Simulation summary

Hg2Zn4SeTe5 (space group P3m1), neutral Te vacancy (site 2 of 5), 48-atom cell, from the pure elements
functional: DFT (LDA)
remark: doubtful: it includes the strain energy of another functional's geometry
defect formation enthalpy ΔH_f: 2.16 eV

tetragonal TiCrAl₆ (space group No. 123), neutral vacancy on the Ti sublattice (VTi), 32-atom simulation cell, with respect to the elemental phases
functional: DFT-PBEsol
defect formation enthalpy ΔH_f: 2.56 eV

tetragonal CaTiIr₂Ge (space group No. 119), neutral vacancy on the Ir sublattice (VIr), 25-atom simulation cell, with respect to the elemental phases
functional: r2SCAN+SOC
remark: doubtful: it includes the strain energy of another functional's geometry
defect formation enthalpy ΔH_f: 2.41 eV

rhombohedral In₂Ga₂S₃Se (space group No. 160), neutral vacancy on the Se sublattice (VSe), 32-atom simulation cell, with respect to the elemental phases
functional: SevenNet-0+D3(BJ) (machine-learned potential)
remark: doubtful
defect formation enthalpy ΔH_f: 2.34 eV

rhombohedral Pt₄CuSe₈ (space group No. 166), neutral Pt self-interstitial (Ptᵢ), 26-atom simulation cell, with respect to the elemental phases
functional: PET-OMat-S (machine-learned potential)
defect formation enthalpy ΔH_f: 0.71 eV

tetragonal Nb₄Pd₅ (space group No. 139), neutral vacancy on the Pd sublattice (VPd) (next to 6 Nb and 6 Pd), supercell of 27 atoms, under niobium-rich conditions
functional: DFT-HSE06
remark: doubtful: it includes the strain energy of another functional's geometry
defect formation enthalpy ΔH_f: 1.61 eV

monoclinic In₆Al₂N₅P₃ (space group No. 8), neutral N self-interstitial (Nᵢ), 32-atom simulation cell, with respect to the elemental phases
functional: DFT-HSE06
remark: doubtful: it includes the strain energy of another functional's geometry
defect formation enthalpy ΔH_f: 2.83 eV

CeC3O6H3 (space group R3m), neutral O vacancy (3-fold site), 26-atom cell, from the pure elements
functional: DFT-HSE06
remark: doubtful: it includes the strain energy of another functional's geometry
defect formation enthalpy ΔH_f: 5.42 eV

orthorhombic YbCu₄Al₈ (space group No. 71), neutral Yb-on-Al antisite (YbAl) (14-fold site), 26-atom simulation cell, with respect to the elemental phases
functional: DFT-PBEsol
remark: doubtful: it relaxed to a cell whose proportions differ from the given one's by over 8%
defect formation enthalpy ΔH_f: 0.83 eV

trigonal Ga₄Al₄Te₃Se₅ (space group No. 156), neutral vacancy on the Te sublattice (VTe) (site 2 of 3), 48-atom simulation cell, with respect to the elemental phases
functional: rev-vdW-DF2
remark: doubtful: it includes the strain energy of another functional's geometry
defect formation enthalpy ΔH_f: 1.45 eV

MnPt2Cu5 (space group Pbam), neutral Pt vacancy, 32-atom cell, from the pure elements
functional: r2SCAN+rVV10
remark: doubtful: it includes the strain energy of another functional's geometry
defect formation enthalpy ΔH_f: 2.47 eV

HfVS₂Se₂, neutral vacancy on the Hf sublattice (v_Hf) in a sheet, 36-atom simulation cell, with respect to the elemental phases
functional: optPBE-vdW
remark: doubtful: it includes the strain energy of another functional's geometry
defect formation enthalpy ΔH_f: 5.29 eV